half-Heusler FeTeTi, compare: mixture | PBEsol against the same mixture | PBEsol decomposition energy ΔE<sub>decomp</sub> (compound minus competing-phase mixture): -63 meV/atom
Zr3Cu3Sb4 (space group I-43d), compare: mixture | PBEsol against the same mixture | PBEsol decomposition energy ΔE<sub>decomp</sub> (compound minus competing-phase mixture): 184 meV/atom
B<sub>3</sub>V<sub>2</sub> (space group Cmcm), compare: mixture | PBEsol against the same mixture | PBEsol decomposition energy ΔE<sub>decomp</sub> (compound minus competing-phase mixture): -3 meV/atom
BiSn<sub>2</sub>Te<sub>2</sub> (space group R3m), compare: mixture | PBEsol against the same mixture | PBEsol decomposition energy ΔE<sub>decomp</sub> (compound minus competing-phase mixture): 129 meV/atom
LiIn3Bi (space group P4mm), compare: mixture | PBEsol against the same mixture | PBEsol decomposition energy ΔE<sub>decomp</sub> (compound minus competing-phase mixture): -26 meV/atom
Ca2Sn5Sb (space group P4/mmm), compare: mixture | PBEsol against the same mixture | PBEsol decomposition energy ΔE<sub>decomp</sub> (compound minus competing-phase mixture): -18 meV/atom
Zr2CuSb3 (space group P-4m2), compare: mixture | PBEsol against the same mixture | PBEsol decomposition energy ΔE<sub>decomp</sub> (compound minus competing-phase mixture): 65 meV/atom
molybdenum borocarbide (space group Cmcm), compare: mixture | PBEsol against the same mixture | PBEsol decomposition energy ΔE<sub>decomp</sub> (compound minus competing-phase mixture): 52 meV/atom